gaseous RhCl2(NH2) (name: amidodichlororhodium) was studied in ωB97M-V//ωB97X-D3(BJ) (remark: a ground state's spin is unsure), where its electronic energy of the triplet relative to the singlet equals -0.02 eV.
Within B2GP-PLYP-D3(BJ)//ωB97X-D3(BJ), gaseous PdCp(NH2) (name: amido(cyclopentadienyl)palladium) is found to have an electronic energy of the triplet relative to the singlet of 0.30 eV.
gaseous La(iPr-fmd) (name: (N,N'-diisopropylformamidinato)lanthanum) was studied in ωB97M-V//ωB97X-D3(BJ) (remark: a ground state's spin is unsure), where its electronic energy of the triplet relative to the singlet equals 0.39 eV.
gaseous Se(NMe2)⁺ (singlet, cation of: (dimethylamido)selenium) was studied in PBE0-D3(BJ)//ωB97X-D3(BJ), where its electronic energy of the triplet relative to the singlet equals 0.34 eV.
Within B2GP-PLYP-D3(BJ)//ωB97X-D3(BJ), gaseous Te(NMe2)⁺ (singlet, cation of: (dimethylamido)tellurium) is found to have an electronic energy of the triplet relative to the singlet of 0.19 eV.
gaseous RhS2⁻ (singlet, anion of: rhodium disulfide) was studied in ωB97M-V//ωB97X-D3(BJ) (remark: a ground state's spin is unsure; spin-contaminated; lacks the spin-orbit correction), where its electronic energy of the triplet relative to the singlet equals 0.13 eV and its electronic energy of the quintet relative to the singlet equals 0.59 eV.
gaseous TaCl3(OH)⁻ (singlet, anion of: trichloro(hydroxo)tantalum) was studied in ωB97M-V//ωB97X-D3(BJ) (remark: spin-contaminated), where its electronic energy of the triplet relative to the singlet equals 0.20 eV.
gaseous Zr(MeCp)2(OMe)⁻ (singlet, anion of: methoxobis(methylcyclopentadienyl)zirconium) was studied in PBE0-D3(BJ)//ωB97X-D3(BJ) (remark: more diffuse functions might bind the anion more), where its electronic energy of the triplet relative to the singlet equals 0.22 eV.
Within PBE0-D3(BJ)//ωB97X-D3(BJ), gaseous TaF2Cl2⁻ (singlet, anion of: dichlorodifluorotantalum) is found to have an electronic energy of the triplet relative to the singlet of 0.14 eV.
gaseous Zr(NMe2)2(OH)⁻ (singlet, anion of: bis(dimethylamido)(hydroxo)zirconium) was studied in ωB97M-V//ωB97X-D3(BJ), where its electronic energy of the triplet relative to the singlet equals 0.52 eV.
gaseous HfH(NMe2) (name: (dimethylamido)hydridohafnium) was studied in PBE0-D3(BJ)//ωB97X-D3(BJ) (remark: the spin-orbit correction may lower a closed shell slightly too much), where its electronic energy of the triplet relative to the singlet equals 0.34 eV.
Within r2SCAN-D4//ωB97X-D3(BJ), gaseous Ni(dmap)2 (name: bis(1-dimethylamino-2-propoxo)nickel) is found to have an electronic energy of the triplet relative to the singlet of 0.23 eV.